La2CdSi2 in P4/mbm by r2SCAN+rVV10 => net magnetic moment 0.0 μB/atom
Nd₅GeSe₄ in I4/m, no. 87 by r2SCAN (remark: 4f moments left out) => net magnetic moment 0.0 μB/atom
Zr5In4 in P63/mcm by PBEsol => net magnetic moment 0.0 μB/atom
MnMgAg₂O₄ in P2/m, no. 10 by r2SCAN => net magnetic moment 0.0 μB/atom
CuInF6 in R-3 by r2SCAN+U => net magnetic moment 0.0 μB/atom
Nb₄CaO₆ in P4/mmm, no. 123 by r2SCAN => net magnetic moment 0.0 μB/atom
Sb₅O₇I in Pnn2, no. 34 by HSE06 => net magnetic moment 0.0 μB/atom
Sn₂Y in Cmcm, no. 63 by r2SCAN => net magnetic moment 0.0 μB/atom